Calculations on the cleavage of the Si–N bond of SiF₂-NH in cyclic SiF₂NH(SiH₂NH)₂, a cluster model for silicon nitride, by aqueous HF₂⁻ (3 further explicit waters, etchant at 1 mol/L, associative path) with ωB97M-V/C-PCM//B3LYP-D4 (remark: this method missed its lab check) yield a relative free energy of the product complex (PC) at 25 °C, with the sum of the isolated reactants set to zero of -67.6 kJ/mol.

Calculations on Si-Sn bond breaking by F⁻(aq) in SiGeSn modeled as a SiF₃-SnH₃ cluster (3 further explicit waters, etchant at 1 mol/L, associative path) with ωB97M-V/C-PCM//B3LYP-D4 (remark: this method missed its lab check) yield a relative free energy of the product complex (PC) at 25 °C, with the sum of the isolated reactants set to zero of -122.5 kJ/mol.

Calculations on the aqueous cleavage of the Si-O bond of Si(NH2)(OH)2-OSiH3 (a cluster model of silicon oxynitride) by water (helped by H3PO4) (3 further explicit waters, etchant at 1 mol/L, associative path) with ωB97M-V/SMD//B3LYP-D4 (remark: this method missed its lab check) yield a relative free energy of the product complex (PC) at 25 °C, with the sum of the isolated reactants set to zero of 23.4 kJ/mol.

With ωB97M-V/C-PCM//B3LYP-D4, we obtain for the aqueous oxidation of the Si-Sn bond of SiH2(OH)-SnH3 (a cluster model of SiGeSn) by HO2⁻ (3 further explicit waters, etchant at 1 mol/L, multistep oxidation) (remark: this method missed its lab check) a relative free energy of the product complex (PC) at 25 °C, with the sum of the isolated reactants set to zero of -452.4 kJ/mol.

With r2SCAN-D4/SMD//B3LYP-D4, we obtain for the aqueous cleavage of the Zn-O bond of Zn(OH)(H2O)2-OZn(OH)(H2O)2 (a cluster model of an oxide of In, Ga, Zn or Sn, such as IGZO or ITO) by two HF (3 further explicit waters, etchant at 1 mol/L, its parts already together, a path on which the metal first binds the new group) (remark: this method missed its lab check; includes the metal's uptake of water; the metal may hold too few waters; forms with a further bridge, which can be much lower, were left out) a relative free energy of the product complex (PC) at 25 °C, with the sum of the isolated reactants set to zero of -63.9 kJ/mol.

With LC-ωPBE-D3(BJ)/SMD//B3LYP-D4, we obtain for NH₄⁺-assisted Ti–O cleavage by aqueous HF₂⁻ in the Ti(OH)₃-OTi(OH)₃ model of TiO₂ (3 further explicit waters, etchant at 1 mol/L, its parts already together, a path on which the metal first binds the new group) (remark: this method missed its lab check; includes the metal's uptake of water; the metal may hold too few waters; forms with a further bridge, which can be much lower, were left out) a relative free energy of the product complex (PC) at 25 °C, with the sum of the isolated reactants set to zero of -17.2 kJ/mol.

Calculations on HF₂⁻ attack on a SiHF₂-GeH₃ cluster representing SiGe with Si–Ge bond rupture in aqueous medium (3 further explicit waters, etchant at 1 mol/L, associative path) with PBE0-D3(BJ)/SMD//B3LYP-D4 (remark: this method missed its lab check) yield a relative free energy of the product complex (PC) at 25 °C, with the sum of the isolated reactants set to zero of -105.6 kJ/mol.

Calculations on H₃PO₄-promoted Si–N hydrolysis of the silicon nitride model cluster Si(NHSiH₃)₃-NH₂ in water (3 further explicit waters, etchant at 1 mol/L, associative path) with ωB97M-V/C-PCM//B3LYP-D4 (remark: this method missed its lab check) yield a relative free energy of the product complex (PC) at 25 °C, with the sum of the isolated reactants set to zero of -55.8 kJ/mol.

Calculations on the silicon nitride wet-etch step in which aqueous HF with H₃PO₄ breaks the Si-N bond of the model cluster Si(NHSiH₃)₂(OH)-NHSiH₃ (3 further explicit waters, etchant at 1 mol/L, its parts already together, associative path) with PBE0-D3(BJ)/SMD//B3LYP-D4 (remark: this method missed its lab check) yield a relative free energy of the product complex (PC) at 25 °C, with the sum of the isolated reactants set to zero of -37.8 kJ/mol.

With r2SCAN-D4/SMD//B3LYP-D4, we obtain for OH⁻ attack on a GeCl(OH)₂-OGeH₃ cluster representing GeO₂ with Ge–O bond rupture in aqueous medium (3 further explicit waters, etchant at 1 mol/L, associative path) (remark: this method missed its lab check) a relative free energy of the product complex (PC) at 25 °C, with the sum of the isolated reactants set to zero of -42.2 kJ/mol.

With ωB97M-V/C-PCM//B3LYP-D4, we obtain for Si–O bond cleavage in Si(OSiH₃)₂(OH)-OH (a cluster model of SiO₂) by HF in aqueous solution (3 further explicit waters, etchant at 1 mol/L, associative path) (remark: this method missed its lab check) a relative free energy of the product complex (PC) at 25 °C, with the sum of the isolated reactants set to zero of 7.0 kJ/mol.

With r2SCAN-D4/SMD//B3LYP-D4, we obtain for Si-Ge bond breaking by F⁻(aq) in SiGe modeled as a SiH₃-GeH₃ cluster (3 further explicit waters, etchant at 1 mol/L, associative path) (remark: this method missed its lab check) a relative free energy of the product complex (PC) at 25 °C, with the sum of the isolated reactants set to zero of -17.4 kJ/mol.